DFT results

Compound	Symmetry	Functional	Magnetic moment [Bohr magnetons per atom]
Pt₅NiZn₄	P4/mmm	revTPSS	0.1